Mn2Rh3Ge in P-3m1, (11-20) surface, 6.4 Å film | HSE06 | density of states within about 0.2 eV of the Fermi level 0.233 states/eV per atom | spin polarisation near the Fermi level 11.86 % | largest spin moment on one atom 4.400 μB
Ir4InSe8 in F-43m, (001) face, thickness t = 15.9 Å | PBEsol | surface energy 0.5 J/m2
CaAgGe2 in P2_1/m, (010) face, thickness t = 6.4 Å | r2SCAN | density of states within about 0.2 eV of the Fermi level 0.289 states/eV per atom
Zn2SiO4 in I-42d, Ca substituting for Zn, 1 in 8 | r2SCAN | lattice constant a 7.085 Å | lattice constant c 6.495 Å | mean distance from the doped site to its 4 nearest neighbours 2.210 Å | change in volume per atom 2.857 %